Relaxed structures from a DFT study of an ordered monolayer of the amine C12H27N (R-NH2 → RNH2*, R = dodecyl) on bare hexagonal La2O3(0001)

They can include metastable forms, forms that only their symmetry keeps from distorting, and reference structures, such as a clean host or a free molecule. Many lattices were held, and may come from another functional. Learned potentials proposed many of the starting structures, and made any amorphous part.

A slab (24 C, 54 H, 12 La, 2 N and 18 O atoms), relaxed in rev-vdW-DF2 with the first 15 atoms held:
110
Lattice="-5.893 -3.4023 0 0 -6.8046 0 0 0 48" pbc="T T F"
O -1.966 -5.671 1
O -3.93 -2.269 1
O -0.001 -2.269 1
La -3.93 -4.537 1.603
La -0.001 -4.537 1.603
La -1.965 -1.135 1.603
O -3.931 -6.804 3.106
O -0.002 -6.804 3.106
O -1.966 -3.402 3.106
La -1.969 -5.674 4.585
La -3.933 -2.271 4.585
La -0.005 -2.271 4.585
O -3.933 -4.539 5.241
O -0.004 -4.539 5.241
O -1.968 -1.137 5.241
O -5.871 -5.666 7.014
O -3.933 -2.293 7.017
O -1.997 -5.66 7.062
La -5.89 -7.938 7.688
La -3.952 -4.524 7.706
La -1.96 -1.157 7.681
O -0.07 -6.776 9.149
O -3.954 -6.942 9.206
O -1.877 -3.32 9.173
La -1.948 -5.709 10.572
La -3.905 -9.033 10.719
La -0.028 -2.298 10.749
O -3.903 -4.557 11.075
O -1.952 -7.914 11.403
O -0.085 -4.577 11.39
H -5.606 -9.364 13.048
H -4.574 -3.862 12.965
H -5.511 -7.063 13.294
N -4.67 -2.895 13.308
H -3.276 -7.086 13.512
N -5.15 -6.138 13.565
H -3.198 -5.329 13.561
C -3.735 -6.201 13.988
H -5.751 -5.748 14.296
H -2.47 -3.683 14.601
H -2.468 -1.928 14.59
C -4.432 -2.797 14.744
H -4.888 -8.666 15.107
C -2.941 -2.801 15.071
H -4.932 -3.61 15.311
H -1.516 -7.063 15.472
C -3.513 -6.22 15.506
H -1.544 -5.308 15.5
H -4.006 -7.105 15.943
C -2.038 -6.201 15.926
H -4.026 -5.349 15.953
H -0.691 -3.642 16.495
H -0.731 -1.884 16.541
C -2.687 -2.809 16.575
H -3.166 -3.699 17.022
C -1.211 -2.786 16.963
H -3.2 -1.948 17.04
C -1.844 -6.218 17.449
H -5.78 -8.69 17.498
H -5.733 -3.638 17.463
H -2.336 -7.113 17.869
C -0.382 -6.187 17.907
H -2.383 -5.362 17.894
H -4.882 -7.036 18.434
H -4.935 -5.283 18.479
C -0.993 -2.816 18.475
C -5.417 -6.185 18.895
H -1.475 -3.716 18.895
H -1.526 -1.965 18.936
C -0.201 -6.216 19.429
H -4.089 -3.632 19.413
H -4.14 -8.685 19.461
H -0.689 -7.117 19.84
H -0.74 -5.365 19.883
C -4.627 -2.783 19.871
H -3.219 -7.033 20.385
C -5.222 -6.218 20.411
H -3.273 -5.281 20.431
H -5.708 -7.12 20.823
C -3.757 -6.184 20.844
H -5.762 -5.368 20.867
H -2.427 -3.636 21.359
C -4.431 -2.818 21.389
H -2.479 -1.884 21.401
H -4.968 -8.773 21.849
H -4.915 -3.72 21.802
C -2.962 -2.785 21.819
H -1.562 -7.042 22.336
C -3.562 -6.218 22.361
H -1.608 -5.29 22.371
H -4.048 -7.12 22.773
C -2.095 -6.188 22.791
H -4.098 -5.366 22.82
H -0.758 -3.649 23.281
C -2.751 -2.815 23.335
H -0.795 -1.899 23.301
C -1.275 -2.79 23.742
H -3.234 -3.713 23.758
H -3.275 -1.96 23.798
C -1.9 -6.214 24.308
H -5.783 -3.671 24.346
H -5.806 -8.704 24.373
H -2.401 -7.105 24.721
C -0.433 -6.201 24.74
H -2.426 -5.353 24.755
C -1.039 -2.802 25.252
H -5.856 -6.187 25.49
H -1.469 -3.7 25.721
H -1.5 -1.928 25.739
H -0.333 -6.216 25.837

A slab (24 C, 54 H, 12 La, 2 N and 18 O atoms), relaxed in rev-vdW-DF2 with the first 15 atoms held:
110
Lattice="-5.893 -3.4023 0 0 -6.8046 0 0 0 48" pbc="T T F"
O -1.966 -5.671 1
O -3.93 -2.269 1
O -0.001 -2.269 1
La -3.93 -4.537 1.603
La -0.001 -4.537 1.603
La -1.965 -1.135 1.603
O -3.931 -6.804 3.106
O -0.002 -6.804 3.106
O -1.966 -3.402 3.106
La -1.969 -5.674 4.585
La -3.933 -2.271 4.585
La -0.005 -2.271 4.585
O -3.933 -4.539 5.241
O -0.004 -4.539 5.241
O -1.968 -1.137 5.241
O -3.941 -9.067 7.014
O -0.003 -2.281 7.019
O -1.965 -5.674 7.055
La -5.89 -7.939 7.697
La -3.942 -4.522 7.686
La -1.966 -1.156 7.688
O -3.94 -6.802 9.198
O -5.874 -3.458 9.167
O -2.002 -3.373 9.161
La -1.99 -5.685 10.594
La -5.866 -5.634 10.696
La -3.905 -2.257 10.758
O -1.965 -7.905 11.323
O -0.048 -4.6 11.261
O -3.888 -4.539 11.349
H -0.253 -3.717 12.985
H -5.531 -9.274 13.336
H -4.407 -3.67 13.342
N -0.313 -2.739 13.319
H -1.3 -2.451 13.29
N -4.591 -2.711 13.673
H -3.643 -5.276 14.162
H -3.796 -7.023 14.276
C -4.13 -6.078 14.743
C -5.652 -5.963 14.655
H -0.068 -1.565 15.016
C -4.519 -9.41 15.141
H -2.524 -1.813 15.194
H -2.6 -3.57 15.261
H -4.983 -8.456 15.439
H -0.194 -3.284 15.374
C -3.08 -2.653 15.646
H -5.106 -3.391 15.657
H -1.788 -6.975 16.14
H -1.716 -5.22 16.073
C -3.735 -6.015 16.22
C -2.246 -6.061 16.557
H -4.167 -5.097 16.659
H -4.242 -6.84 16.754
C -2.962 -2.605 17.175
H -0.952 -1.81 17.236
H -1.029 -3.56 17.298
H -3.457 -8.499 17.555
H -3.529 -3.444 17.617
C -1.517 -2.647 17.68
C -2.025 -6.013 18.072
H -0.015 -5.205 18.062
H -0.077 -0.154 18.114
H -2.568 -6.854 18.541
C -0.564 -6.051 18.515
H -2.504 -5.104 18.477
H -5.296 -6.947 19.22
H -5.239 -5.195 19.172
C -1.353 -2.605 19.2
C -5.777 -6.043 19.635
H -1.838 -1.699 19.605
H -1.896 -3.452 19.659
H -4.289 -8.599 20.048
C -0.399 -6.012 20.036
H -4.344 -3.547 20.096
H -0.89 -5.107 20.435
C -4.836 -9.448 20.498
H -0.947 -6.859 20.486
H -3.563 -5.196 21.114
H -3.62 -6.948 21.163
C -5.571 -6.008 21.15
C -4.1 -6.043 21.577
H -0.216 -3.454 21.612
H -0.16 -1.702 21.565
C -4.674 -9.411 22.017
H -2.67 -1.791 22.027
H -2.724 -3.543 22.073
H -5.165 -8.507 22.418
H -5.221 -3.454 22.467
C -3.217 -2.64 22.476
H -1.944 -6.939 23.115
C -3.898 -6.007 23.096
H -1.894 -5.188 23.078
C -2.43 -6.04 23.532
H -4.383 -5.104 23.506
H -4.437 -6.856 23.555
C -3.048 -2.605 23.995
H -1.033 -1.774 24.019
H -1.079 -3.537 24.068
H -3.542 -8.51 24.397
H -3.587 -3.456 24.444
C -1.585 -2.631 24.431
H -0.252 -6.939 25.139
C -2.234 -6.012 25.053
H -0.215 -5.168 25.086
H -2.76 -6.873 25.504
C -0.767 -6.031 25.489
H -2.727 -5.115 25.468
H -1.48 -2.603 25.528
H -0.676 -6 26.586

A slab (24 C, 54 H, 12 La, 2 N and 18 O atoms), relaxed in rev-vdW-DF2 with the first 15 atoms held:
110
Lattice="-5.893 -3.4023 0 0 -6.8046 0 0 0 48" pbc="T T F"
O -1.966 -5.671 1
O -3.93 -2.269 1
O -0.001 -2.269 1
La -3.93 -4.537 1.603
La -0.001 -4.537 1.603
La -1.965 -1.135 1.603
O -3.931 -6.804 3.106
O -0.002 -6.804 3.106
O -1.966 -3.402 3.106
La -1.969 -5.674 4.585
La -3.933 -2.271 4.585
La -0.005 -2.271 4.585
O -3.933 -4.539 5.241
O -0.004 -4.539 5.241
O -1.968 -1.137 5.241
O -3.93 -9.062 7.022
O -0.016 -2.273 7.012
O -1.96 -5.686 7.054
La -5.888 -7.93 7.693
La -3.945 -4.534 7.683
La -1.963 -1.154 7.696
O -3.976 -6.774 9.181
O -5.822 -3.426 9.177
O -2.005 -3.423 9.165
La -1.982 -5.658 10.594
La -3.941 -2.284 10.692
La -5.86 -5.653 10.768
O -1.984 -7.906 11.232
O -0.024 -4.6 11.285
O -3.885 -4.536 11.4
H -0.622 -3.746 13.1
H -1.606 -2.413 13.276
N -0.642 -2.752 13.37
H -2.11 -7.188 13.485
H -3.456 -6.256 13.654
N -2.94 -7.041 14.068
H -4.442 -4.529 14.362
H -0.132 -0.397 14.541
C -0.147 -2.554 14.737
H -5.319 -6.761 14.952
C -5.376 -4.595 14.95
H -0.954 -5.444 15.365
C -2.636 -6.814 15.483
H -2.523 -4.653 15.472
H -0.964 -2.669 15.473
H -2.034 -7.667 15.836
C -1.937 -5.501 15.867
H -3.583 -6.883 16.049
H -3.446 -2.984 16.304
H -5.009 -8.997 16.395
C -5.122 -4.357 16.438
H -4.53 -5.196 16.843
C -4.432 -3.043 16.8
H -0.195 -1.011 16.975
C -1.768 -5.364 17.387
H -0.087 -3.998 17.376
H -1.65 -3.206 17.466
H -1.201 -6.231 17.77
C -1.084 -4.074 17.845
H -2.76 -5.438 17.87
C -4.269 -2.89 18.314
H -2.58 -1.535 18.29
H -4.138 -7.536 18.366
H -3.707 -3.757 18.707
H -5.263 -9.76 18.793
C -3.58 -8.406 18.756
H -5.139 -5.992 19.327
C -0.937 -3.944 19.363
H -0.802 -1.784 19.397
H -0.378 -4.811 19.757
H -1.934 -4.006 19.837
C -0.244 -2.649 19.798
C -3.443 -8.283 20.274
H -1.747 -6.939 20.261
H -3.299 -6.125 20.325
H -4.443 -8.344 20.741
C -2.749 -6.997 20.723
H -2.89 -2.35 20.666
H -4.296 -4.559 21.288
H -5.847 -3.744 21.348
C -0.101 -2.502 21.316
H -5.442 -6.772 21.716
C -5.297 -4.612 21.753
H -1.101 -2.557 21.784
C -2.619 -6.866 22.24
H -0.919 -5.527 22.225
H -2.469 -4.709 22.28
H -2.071 -7.737 22.639
H -3.622 -6.921 22.702
C -1.923 -5.58 22.684
H -5.002 -9.113 23.309
C -5.164 -4.467 23.273
H -3.457 -3.134 23.267
H -4.619 -5.339 23.676
C -4.464 -3.18 23.72
H -0.274 -1.115 23.734
C -1.796 -5.441 24.201
H -0.075 -4.103 24.201
H -1.628 -3.269 24.258
H -1.257 -6.313 24.603
C -1.09 -4.155 24.623
H -2.799 -5.484 24.658
C -4.345 -3.035 25.242
H -2.612 -1.697 25.286
H -4.171 -7.66 25.352
H -5.353 -9.874 25.692
C -3.634 -8.56 25.69
H -1.004 -4.07 25.718
H -3.809 -3.911 25.651
H -3.56 -8.509 26.788

A slab (24 C, 54 H, 12 La, 2 N and 18 O atoms), relaxed in rev-vdW-DF2 with the first 15 atoms held:
110
Lattice="-5.893 -3.4023 0 0 -6.8046 0 0 0 48" pbc="T T F"
O -1.966 -5.671 1
O -3.93 -2.269 1
O -0.001 -2.269 1
La -3.93 -4.537 1.603
La -0.001 -4.537 1.603
La -1.965 -1.135 1.603
O -3.931 -6.804 3.106
O -0.002 -6.804 3.106
O -1.966 -3.402 3.106
La -1.969 -5.674 4.585
La -3.933 -2.271 4.585
La -0.005 -2.271 4.585
O -3.933 -4.539 5.241
O -0.004 -4.539 5.241
O -1.968 -1.137 5.241
O -5.87 -5.663 7.019
O -3.932 -2.298 7.019
O -2 -5.658 7.059
La -5.887 -7.939 7.685
La -3.951 -4.526 7.713
La -1.964 -1.153 7.681
O -3.951 -6.952 9.199
O -0.087 -6.764 9.152
O -1.861 -3.318 9.18
La -1.942 -5.704 10.58
La -3.903 -9.032 10.73
La -0.034 -2.293 10.734
O -3.905 -4.555 11.036
O -1.952 -7.911 11.41
O -0.081 -4.563 11.414
H -5.596 -9.31 13.048
H -4.656 -3.877 13.029
H -5.495 -7.017 13.254
N -4.679 -2.888 13.314
H -3.273 -7.075 13.533
H -3.175 -5.318 13.536
N -5.139 -6.102 13.57
C -3.722 -6.173 13.986
H -5.742 -5.757 14.323
H -2.43 -1.934 14.545
H -2.488 -3.687 14.626
C -4.42 -2.736 14.743
H -4.844 -8.575 15.068
C -2.928 -2.773 15.062
H -4.942 -3.507 15.347
H -1.536 -7.068 15.504
C -3.5 -6.152 15.503
H -1.498 -5.314 15.464
C -2.025 -6.17 15.923
H -3.984 -5.251 15.922
H -4.023 -7.007 15.966
H -0.711 -3.645 16.525
H -0.68 -1.886 16.503
C -2.672 -2.731 16.566
H -3.186 -3.583 17.046
C -1.197 -2.752 16.957
H -3.15 -1.833 16.997
C -1.834 -6.137 17.447
H -5.732 -8.694 17.466
H -5.762 -3.642 17.499
H -2.366 -6.992 17.9
C -0.373 -6.151 17.908
H -2.335 -5.242 17.856
H -4.887 -5.284 18.446
H -4.911 -7.038 18.468
C -0.984 -2.731 18.47
C -5.409 -6.148 18.894
H -1.507 -3.594 18.922
H -1.481 -1.841 18.896
H -4.097 -8.679 19.433
C -0.195 -6.13 19.43
H -4.119 -3.628 19.448
H -0.698 -5.241 19.849
H -0.721 -6.993 19.875
C -4.622 -2.741 19.874
H -3.247 -7.025 20.413
C -5.217 -6.133 20.411
H -3.232 -5.271 20.402
C -3.751 -6.141 20.844
H -5.721 -5.246 20.834
H -5.738 -6.999 20.855
H -2.453 -3.618 21.388
C -4.428 -2.731 21.393
H -2.444 -1.865 21.38
H -4.933 -8.653 21.823
H -4.944 -3.601 21.836
C -2.958 -2.737 21.823
H -1.574 -5.265 22.349
H -1.581 -7.018 22.355
C -3.555 -6.134 22.361
H -4.07 -7.006 22.802
C -2.087 -6.138 22.79
H -4.062 -5.252 22.792
H -0.775 -3.612 23.298
C -2.748 -2.732 23.34
H -0.771 -1.861 23.295
C -1.272 -2.734 23.747
H -3.25 -8.657 23.78
H -3.255 -3.605 23.786
C -1.891 -6.134 24.307
H -5.785 -8.652 24.358
H -5.786 -3.619 24.36
H -2.407 -7.008 24.74
C -0.425 -6.135 24.74
H -2.404 -5.256 24.735
C -1.039 -2.732 25.258
H -5.856 -6.134 25.497
H -1.485 -3.617 25.736
H -1.484 -1.845 25.733
H -0.326 -6.134 25.837

A slab (24 C, 54 H, 16 La, 2 N and 24 O atoms), relaxed in rev-vdW-DF2 with the first 20 atoms held:
120
Lattice="3.9286 6.8046 0 -3.9286 6.8046 0 0 0 48" pbc="T T F"
O -0.001 4.536 1
O -1.966 7.938 1
O 1.963 7.938 1
O -0.001 11.341 1
La -0.001 2.267 1.603
La -1.965 5.67 1.603
La 1.963 5.67 1.603
La -0.001 9.072 1.603
O 1.962 3.402 3.106
O -0.002 6.805 3.106
O 3.926 6.805 3.106
O 1.962 10.207 3.106
La -0.005 4.533 4.585
La -1.969 7.936 4.585
La 1.96 7.936 4.585
La -0.005 11.338 4.585
O -0.004 2.265 5.241
O -1.969 5.668 5.241
O 1.96 5.668 5.241
O -0.004 9.07 5.241
O -0.008 4.536 7.019
O -1.966 7.934 7.038
O 1.957 7.937 7.018
O -0.002 11.336 7.04
La -0.01 2.268 7.683
La -1.961 5.666 7.696
La 1.955 5.671 7.684
La 0.002 9.067 7.695
O -1.933 3.381 9.152
O 1.918 3.413 9.208
O 0.027 6.786 9.151
O 3.881 6.818 9.207
La 0.002 4.524 10.659
La 1.968 7.927 10.66
La -1.963 7.96 10.722
La 0 11.363 10.722
O -1.951 5.653 11.277
O 0.014 9.057 11.279
O -0.045 2.282 11.385
O 1.92 5.685 11.383
H -2.49 6.655 13.211
H -0.528 10.061 13.211
H 0.659 1.329 13.35
H 2.622 4.735 13.351
N -2.361 7.656 13.413
N -0.398 11.062 13.414
H -1.638 4.357 13.922
H 0.328 7.758 13.923
H -0.327 6.208 14.462
H 1.635 9.612 14.462
C -0.281 7.285 14.717
C -1.689 7.874 14.693
C 1.682 10.689 14.717
C 0.274 11.279 14.693
H -1.638 8.963 14.874
H 0.326 12.367 14.875
H 0.479 3.907 15.506
H 2.444 7.308 15.507
H -2.26 7.45 15.547
H -0.297 10.854 15.548
H -0.253 2.378 16.007
H 1.712 5.779 16.008
C -1.605 4.068 16.091
C 0.361 7.469 16.091
C -0.213 3.458 16.246
C 1.752 6.859 16.247
H -1.556 5.147 16.331
H 0.409 8.549 16.331
H -0.305 7.028 16.86
H 1.659 10.431 16.86
H -3.457 6.867 17.17
H -1.493 10.269 17.168
C 0.338 3.651 17.661
C 2.303 7.053 17.662
H -2.247 8.757 17.677
H -0.282 12.159 17.678
C 1.717 3.037 17.894
H 0.375 4.733 17.892
C 3.682 6.439 17.895
H 2.34 8.135 17.893
H -0.379 3.218 18.387
H 1.586 6.62 18.388
H -1.548 6.529 18.808
H 0.417 9.931 18.807
H -2.26 4.991 19.301
C -3.647 6.655 19.313
H -0.296 8.395 19.301
C -1.682 10.059 19.311
H 0.294 0.934 19.539
H 2.258 4.338 19.537
C -2.251 6.073 19.534
C -0.287 9.477 19.533
H 1.541 2.805 20.038
H 3.506 6.205 20.039
H -1.585 2.81 20.432
H 0.38 6.212 20.432
H -0.293 4.654 20.914
H 1.671 8.057 20.916
C -1.718 6.286 20.951
C 0.246 9.689 20.95
C -0.307 5.733 21.158
H -1.726 7.367 21.187
C 1.656 9.137 21.158
H 0.237 10.77 21.187
H -2.408 5.815 21.679
H -0.445 9.218 21.678
H 0.378 2.512 22.047
H 2.344 5.912 22.044
H -0.254 0.943 22.585
H 1.713 4.342 22.58
C 0.23 5.946 22.574
C 2.192 9.351 22.575
C -0.311 2.029 22.76
H -1.777 3.625 22.815
C 1.656 5.428 22.756
H 0.189 7.023 22.816
H -0.442 5.449 23.297
H 1.519 8.856 23.299
H 0.067 2.226 23.775
H 2.035 5.624 23.772

A slab (24 C, 54 H, 16 La, 2 N and 24 O atoms), relaxed in rev-vdW-DF2 with the first 20 atoms held:
120
Lattice="-7.8573 0 0 0 -6.8046 0 0 0 48" pbc="T T F"
O -5.894 -5.671 1
O -1.966 -5.671 1
O -3.93 -2.268 1
O -0.001 -2.268 1
La -3.93 -4.537 1.603
La -0.001 -4.537 1.603
La -5.894 -1.135 1.603
La -1.965 -1.135 1.603
O -5.895 -3.402 3.106
O -1.966 -3.402 3.106
O -3.931 0 3.106
O -0.002 0 3.106
La -5.898 -5.674 4.585
La -1.969 -5.674 4.585
La -3.933 -2.271 4.585
La -0.005 -2.271 4.585
O -3.933 -4.539 5.241
O -0.004 -4.539 5.241
O -5.897 -1.137 5.241
O -1.969 -1.137 5.241
O -5.903 -5.673 7.028
O -1.963 -5.669 7.049
O -7.854 -2.277 7.012
O -3.938 -2.272 7.026
La -7.852 -4.526 7.7
La -3.942 -4.538 7.683
La -1.959 -1.151 7.678
La -5.903 -1.135 7.697
O -5.891 -3.407 9.177
O -1.967 -3.365 9.157
O -0.007 -0.055 9.192
O -3.934 -0.014 9.174
La -1.979 -5.688 10.61
La -3.916 -2.266 10.638
La -5.881 -5.655 10.742
La -0.016 -2.236 10.743
O -0.042 -4.59 11.283
O -3.89 -4.518 11.295
O -5.855 -1.168 11.354
O -2.002 -1.107 11.355
H -0.029 -3.745 13.095
H -5.871 -0.211 13.183
N -7.801 -2.768 13.423
N -5.815 -6.028 13.485
H -3.737 -5.992 13.595
H -4.699 -3.664 13.807
H -6.849 -2.635 13.774
H -0.989 -0.302 13.946
H -6.656 -5.817 14.029
H -1.941 -2.543 13.981
C -4.592 -5.759 14.254
C -0.941 -2.394 14.427
C -4.517 -4.3 14.695
C -0.776 -0.934 14.83
H -3.486 -4.081 15.025
H -7.574 -0.762 15.104
H -4.506 -6.411 15.15
H -0.886 -3.03 15.337
H -5.546 -1.811 15.431
H -1.728 -5.227 15.543
H -6.526 -4.132 15.536
C -5.475 -3.942 15.833
H -2.719 -0.72 15.754
C -1.659 -0.532 16.005
C -5.337 -2.488 16.284
C -1.486 -5.874 16.409
H -0.421 -5.68 16.644
H -4.282 -2.295 16.56
H -5.279 -4.606 16.696
H -1.431 -1.177 16.876
H -6.341 -6.804 17.052
H -2.454 -3.362 17.171
H -7.294 -2.321 17.198
H -3.41 -5.68 17.374
C -6.237 -2.12 17.462
C -2.347 -5.477 17.607
C -6.09 -0.664 17.902
C -2.192 -4.016 18.024
H -5.029 -0.459 18.142
H -1.128 -3.807 18.249
H -6.007 -2.785 18.317
H -2.097 -6.13 18.466
H -7.1 -4.988 18.69
H -3.193 -1.528 18.803
H -0.161 -0.518 18.872
H -4.111 -3.859 19.005
C -6.957 -0.302 19.106
C -3.048 -3.643 19.232
C -6.823 -5.646 19.536
C -2.911 -2.18 19.652
H -5.761 -5.425 19.756
H -1.848 -1.957 19.866
H -6.695 -0.959 19.957
H -2.783 -4.295 20.085
H -0.001 -3.178 20.362
H -3.933 -6.512 20.468
H -0.879 -5.528 20.534
H -4.821 -2.055 20.654
C -7.676 -5.299 20.754
C -3.76 -1.826 20.872
C -7.555 -3.842 21.195
C -3.637 -0.367 21.307
H -6.493 -3.606 21.4
H -2.576 -0.133 21.518
H -7.393 -5.957 21.598
H -3.476 -2.482 21.718
H -0.684 -1.372 22.075
H -4.624 -4.697 22.166
H -1.595 -3.747 22.22
H -5.541 -0.264 22.317
C -0.534 -3.518 22.433
C -4.482 -0.036 22.537
C -0.4 -2.065 22.884
C -4.349 -5.385 22.982
H -7.217 -1.834 23.167
H -3.311 -5.154 23.274
H -0.236 -4.194 23.256
H -4.191 -0.709 23.366
H -4.998 -5.16 23.843
H -1.04 -1.845 23.753

A slab (24 C, 54 H, 16 La, 2 N and 24 O atoms), relaxed in rev-vdW-DF2 with the first 20 atoms held:
120
Lattice="3.9286 6.8046 0 -3.9286 6.8046 0 0 0 48" pbc="T T F"
O -0.001 4.536 1
O -1.966 7.938 1
O 1.963 7.938 1
O -0.001 11.341 1
La -0.001 2.267 1.603
La -1.965 5.67 1.603
La 1.963 5.67 1.603
La -0.001 9.072 1.603
O 1.962 3.402 3.106
O -0.002 6.805 3.106
O 3.926 6.805 3.106
O 1.962 10.207 3.106
La -0.005 4.533 4.585
La -1.969 7.936 4.585
La 1.96 7.936 4.585
La -0.005 11.338 4.585
O -0.004 2.265 5.241
O -1.969 5.668 5.241
O 1.96 5.668 5.241
O -0.004 9.07 5.241
O -0.012 4.535 7.041
O -1.97 7.931 7.045
O 1.962 7.937 7.003
O 0.002 11.342 7.027
La -0.014 2.258 7.695
La -1.972 5.666 7.698
La 1.963 5.676 7.677
La 0.008 9.068 7.684
O 1.935 10.157 9.133
O 1.974 3.439 9.21
O 0.06 6.824 9.198
O 3.867 6.793 9.168
La -0.019 11.347 10.641
La 0.031 4.535 10.68
La 1.952 7.93 10.672
La -1.946 7.957 10.751
O -1.96 5.628 11.227
O -0.032 2.283 11.294
O 1.974 5.671 11.378
O 0.016 9.103 11.369
H -2.562 6.575 13.229
H 0.048 10.137 13.303
H 0.621 1.255 13.414
N -2.401 7.58 13.374
H -1.487 4.196 13.55
H 0.361 7.67 13.699
H 2.042 9.351 14.054
N 0.397 10.614 14.146
H 0.126 11.601 14.13
H -0.297 6.118 14.252
C 1.843 10.414 14.285
C -0.218 7.192 14.511
C -1.602 7.825 14.579
H -1.486 8.914 14.705
H 0.531 3.92 15.178
H 2.554 7.288 15.233
H -2.115 7.449 15.487
H -0.092 2.35 15.697
C -1.581 3.91 15.696
H 1.889 5.719 15.712
C -0.143 3.435 15.912
H -1.658 4.995 15.901
C 0.476 7.363 15.859
C 1.888 6.796 15.97
H 0.493 8.44 16.11
H 1.678 10.218 16.423
H -0.15 6.886 16.639
H -1.439 10.355 16.828
H -3.318 6.855 16.873
C 0.383 3.682 17.329
C 2.445 6.994 17.38
H -2.152 8.835 17.364
H -0.101 12.132 17.395
H 0.378 4.768 17.542
C 1.785 3.118 17.566
H 2.457 8.076 17.616
C -0.092 13.218 17.605
H -0.319 3.231 18.059
H 1.742 6.542 18.108
H -1.392 6.594 18.523
H 0.483 10.051 18.466
H -2.064 5.041 19.025
C -3.494 6.666 19.017
H -0.21 8.508 18.963
C -1.614 10.157 18.981
H 0.419 0.949 19.223
H 2.315 4.435 19.206
C -2.085 6.125 19.249
C -0.21 9.59 19.197
H 1.619 2.894 19.712
H -0.259 13.016 19.752
H -1.501 2.954 20.059
H 0.537 6.315 20.163
H 1.773 8.183 20.505
H -0.12 4.751 20.648
C 0.339 9.801 20.609
C -1.565 6.362 20.666
C 1.757 9.255 20.783
C -0.15 5.83 20.886
H -1.589 7.446 20.889
H 0.327 10.88 20.853
H -0.335 9.319 21.344
H -2.253 5.89 21.395
H 0.482 2.68 21.633
H 2.491 6.053 21.787
H -0.123 1.057 21.958
C 2.326 9.418 22.192
C -0.167 2.101 22.317
H 1.88 4.474 22.321
C 0.374 6.056 22.304
H -1.641 3.68 22.486
C 1.806 5.559 22.497
H 0.316 7.134 22.542
H 1.682 8.882 22.916
H -0.298 5.552 23.025
H 2.178 5.761 23.514
C 0.388 2.174 23.738
H -2.501 8.615 23.785
H 0.378 3.208 24.12
H -0.213 1.559 24.427

A slab (24 C, 54 H, 16 La, 2 N and 24 O atoms), relaxed in rev-vdW-DF2 with the first 20 atoms held:
120
Lattice="-7.8573 0 0 0 -6.8046 0 0 0 48" pbc="T T F"
O -5.894 -5.671 1
O -1.966 -5.671 1
O -3.93 -2.268 1
O -0.001 -2.268 1
La -3.93 -4.537 1.603
La -0.001 -4.537 1.603
La -5.894 -1.135 1.603
La -1.965 -1.135 1.603
O -5.895 -3.402 3.106
O -1.966 -3.402 3.106
O -3.931 0 3.106
O -0.002 0 3.106
La -5.898 -5.674 4.585
La -1.969 -5.674 4.585
La -3.933 -2.271 4.585
La -0.005 -2.271 4.585
O -3.933 -4.539 5.241
O -0.004 -4.539 5.241
O -5.897 -1.137 5.241
O -1.969 -1.137 5.241
O -5.892 -5.672 7.023
O -1.975 -5.682 7.014
O -3.925 -2.27 7.026
O -0.01 -2.267 7.049
La -0.012 -4.554 7.678
La -3.926 -4.536 7.697
La -5.887 -1.134 7.683
La -1.977 -1.126 7.701
O -7.847 -6.769 9.157
O -1.967 -3.457 9.19
O -5.889 -3.409 9.176
O -3.944 -0.001 9.18
La -5.905 -5.67 10.644
La -7.84 -2.283 10.609
La -1.951 -5.634 10.741
La -3.943 -2.251 10.746
O -7.821 -4.505 11.347
O -1.924 -1.182 11.273
O -5.935 -1.116 11.31
O -3.967 -4.568 11.361
H -1.894 -0.342 13.088
H -3.928 -3.602 13.198
N -1.972 -6.17 13.417
N -3.961 -2.61 13.49
H -6.034 -2.531 13.638
H -2.919 -6.036 13.785
H -5.004 -0.221 13.815
H -0.874 -3.713 13.91
H -7.824 -5.966 13.953
H -3.105 -2.407 14.013
C -5.164 -2.31 14.28
C -0.961 -5.799 14.408
C -5.204 -0.846 14.708
C -1.1 -4.333 14.799
H -6.231 -0.598 15.03
H -2.157 -4.139 15.068
H -5.245 -2.952 15.183
H -1.014 -6.426 15.324
H -4.119 -5.176 15.435
H -0.084 -1.835 15.494
H -3.196 -0.715 15.561
H -7.014 -4.152 15.73
C -4.244 -0.499 15.849
C -0.215 -3.937 15.975
C -4.354 -5.844 16.289
C -0.356 -2.467 16.362
H -5.408 -5.625 16.549
H -1.42 -2.243 16.577
H -4.461 -1.153 16.716
H -0.46 -4.568 16.851
H -3.279 -3.377 17.048
H -7.175 -6.782 17.113
H -2.408 -5.726 17.232
H -6.302 -2.322 17.359
C -3.462 -5.489 17.477
C -7.363 -2.083 17.571
C -3.569 -4.024 17.898
C -7.477 -0.613 17.967
H -4.628 -3.781 18.114
H -0.68 -0.364 18.167
H -3.726 -6.136 18.336
H -7.648 -2.717 18.433
H -6.385 -4.959 18.741
H -2.474 -1.572 18.686
H -1.66 -3.938 18.911
H -5.576 -0.52 18.992
C -2.716 -3.678 19.117
C -6.634 -0.256 19.19
C -2.805 -2.209 19.528
C -6.719 -5.588 19.587
H -3.863 -1.942 19.712
H -7.777 -5.316 19.767
H -3.022 -4.316 19.97
H -6.945 -0.885 20.046
H -1.688 -6.583 20.366
H -5.602 -3.153 20.419
H -4.837 -5.537 20.646
H -0.922 -2.164 20.589
C -5.893 -5.259 20.829
C -1.978 -1.885 20.771
C -5.961 -3.792 21.249
C -2.046 -0.419 21.195
H -7.017 -3.505 21.417
H -3.102 -0.133 21.365
H -2.317 -2.522 21.611
H -6.231 -5.893 21.671
H -0.977 -4.793 22.082
H -4.893 -1.362 22.129
H -4.096 -3.777 22.333
H -0.179 -0.403 22.276
C -5.15 -3.494 22.509
C -1.234 -0.122 22.455
C -1.312 -5.464 22.89
C -5.227 -2.03 22.94
H -2.347 -5.184 23.145
H -6.262 -1.749 23.196
H -5.506 -4.145 23.33
H -1.588 -0.775 23.275
H -0.684 -5.265 23.773
H -4.598 -1.829 23.822
